HSE06 ΔSCF on r²SCAN+rVV10 geometries run on Si(100)-(2×1):H with H–Si–Si–H dimers, surface Si atom (bonded to H and 2 Si, and to Cl of the adsorbate; level with the adsorbate-free surface's top heavy atom) beside reacted GeCl4 (split into Cl3Ge (on Si) and Cl (on Si)), adsorbed at a surface density of 0.85 × 10¹⁴ per cm² (remark: its lab check passed, but had no case like this; other products may be lower) finished: Si 2p3/2 XPS peak position on a binding-energy scale zeroed at the adsorbate-free surface's vacuum level and calibrated with one measured line = 105.06 eV, binding energy offset of the silicon 2p3/2 photoemission peak from the substrate's own peak = 1.15 eV
r²SCAN ΔSCF on r²SCAN+rVV10 geometries run on dried a-SiO2 with strained, exposed Si atoms and 1.4 free OH groups per nm², surface Si atom (bonded to 3 O, and to O of the adsorbate; 3.0 Å below the adsorbate-free surface's top heavy atom) beside reacted acetone (inserted into a surface Si-O bond), adsorbed at a surface density of 0.69 × 10¹⁴ per cm² (remark: its lab check passed, but had no case like this; one small patch, and a learned potential made the glass; the surface is metastable, as it has a lower form; other products may be lower) finished: Si 2p3/2 XPS peak position on a binding-energy scale zeroed at the adsorbate-free surface's vacuum level and calibrated with one measured line = 108.77 eV, binding energy offset of the silicon 2p3/2 photoemission peak from the substrate's own peak = -0.04 eV, Si 2p3/2 XPS shift due to initial-state effects, measured from the substrate's own peak = -0.04 eV, final-state relaxation term in BE(Si 2p3/2) − BE(substrate Si 2p3/2) = 0.00 eV